DFT results

KScTe2 (R-3m), element: Sc
functional: r²SCAN, with a core hole
site-averaged scandium 2p3/2 XPS binding energy calculated with a core hole: 399.99 eV
ΔEB of Sc 2p3/2 (max − min over sites): 0.00 eV